AlTi₂YC (P4/mmm, no. 123) by r2SCAN (remark: doubtful: the cell and its end members may not have kept one structure) → enthalpy of mixing ΔH_mix from the Pm3̄m end members Y₃AlC and Ti₃AlC 156.3 meV per atom